Computed values

formula	space group	theory	remark	net moment [μB per atom]
LiB2C2	R-3m	optB88-vdW	-	0.00
La-Ti-Pd-Sn compound La12TiPd12Sn11	Amm2, #38	r2SCAN	the magnetic order is undecided	0.00
potassium gallium telluride (K2Ga7Te)	R-3m, #166	r2SCAN+rVV10	-	0.00
magnesium antimonide (Mg20Sb13)	R-3m, #166	r2SCAN+rVV10	-	0.00